Calculated properties

## NbSnS2Se2 (space group P-3m1), +0.5% biaxial strain in the (0001) plane
DFT-r2SCAN results
calculated energy gap: 0.00 eV

## Ca2ScPt7P3 (space group I-4m2)
DFT-HSE06 results
calculated energy gap: 0.00 eV

## Cd5HgS5Te (space group P3m1, No. 156)
M08-HX results
calculated energy gap: 2.58 eV

## ordered TiSe0.75S0.25 (space group C2, No. 5)
Hartree-Fock results
calculated energy gap: 7.49 eV

## HfSiO4 (space group F-43m), +2.4% uniaxial strain along [110]
DFT-HSE06 results
calculated energy gap: 6.24 eV
measured: unstrained HfSiO4 (amorphous): band gap 6.0 eV

## CsNpAgS3 (space group Cmcm, No. 63), +2.4% (001) biaxial strain
vdW-DF2 results
calculated energy gap: 0.00 eV

## Mo5Ge3 (space group I4/mcm, No. 140), -1.5% axial strain in the [110] direction
DFT-HSE06 results
calculated energy gap: 0.00 eV
measured: unstrained Mo5Ge3 (I4/mcm): band gap 0 eV (metallic, no gap)

## C8H8OSe2 (space group P-1, No. 2), pressure: 2 GPa
DD-r²SCANH results
calculated energy gap: 3.22 eV

## MgPb2ZnTe4 (space group R3m, No. 160)
DFT-HSE06 results
calculated energy gap: 0.59 eV

## Ta4Pt5Pd (space group P4/mmm, No. 123), +4.5% axial strain along [100] at fixed cross-section
DFT-HSE06 results
calculated energy gap: 0.00 eV

## graphite (carbon) (space group P6_3/mmc, No. 194), shear strain of +1.5% between the [11-20] and [0001] directions
DFT-HSE06 results
calculated energy gap: 0.00 eV
measured: unstrained C (graphite, P63/mmc): band gap 0.0 eV (0 K)

## SrMg2Ag4 (space group I4/mmm), +3% uniaxial strain along [110], other dimensions held
DFT-HSE06 results
calculated energy gap: 0.00 eV